Computed values

Q: What does DFT (PBE) give for Pb₂RuO₄ (I4/mmm, No. 139)?
A: The formation enthalpy is -0.97 eV per atom.

Q: What does DFT (PBEsol) give for Te₄Se₅ (P1, No. 1) ((100) in-plane biaxial strain of -1.5%)?
A: The largest Te–ligand distance in the first coordination shell is 3.263 Å and the perpendicular strain ε⊥ along the (100) normal is 1.684 %.

Q: What does PBE+D3(BJ) give for Al7Ga2P3As6 (Cm) (-4.5% uniaxial strain along [100])?
A: The calculated Eg (direct) is 1.538 eV.

Task: estimate the DFT (PBE) result for LaNiSnH2 (P63/mmc).
Answer: atomic volume 14.9 Å³/atom

Task: estimate the DFT (PBE) result for RbGaF4 (I-4m2) (remark: without LO-TO splitting).
Answer: top zone-centre optical mode 590 cm⁻¹

Task: estimate the DFT (PBEsol) result for Ag₃Cu₃Sn₂ (Amm2, No. 38) ((001) in-plane biaxial strain of -0.8%) (remark: doubtful).
Answer: strain energy per atom 1.020 meV per atom

Task: estimate the MACE-MPA-0 (machine-learned potential) result for ReO₃ (P6₃22, No. 182) ((0001) in-plane biaxial strain of -1.5%).
Answer: strain energy per atom 4.255 meV per atom and direction-averaged in-plane stress σip (positive for tension) -3.805 GPa

Task: estimate the DFT (PBEsol) result for SiPt (I4̄m2, No. 119) (with the lattice vectors of SiSn).
Answer: calculated energy gap 0.00 eV
In the lab, unstrained SiPt (B31, Pnma) shows a band gap of 0 eV (a metal, no gap).

Q: What does DFT (PBE) give for FeMnPdNi (Pmmm)?
A: The magnetic moment is 1.86 Bohr magnetons per atom.

Task: estimate the DFT (PBE) result for InGaAl₃As₅ (R3m, No. 160) ((0001) in-plane biaxial strain of +0.75%).
Answer: a-axis lattice constant 4.147 Å, c lattice constant 50.30 Å, mass density 4.256 g/cm^3, mean nearest-neighbor separation 2.498 Å, distance from aluminum to the closest atom in its first coordination shell 2.482 Å and largest Al–ligand distance in the first coordination shell 2.520 Å

Q: What does MACE-MPA-0 (machine-learned potential) give for ZnCrTe2 (Pmmm) (remark: not the ground state)?
A: The formation enthalpy is -0.12 eV per atom.

Q: What does HSE06@PBE give for Hf3ZrO8 (P1) (+1.5% biaxial strain in the (001) plane)?
A: The calculated energy gap is 5.96 eV.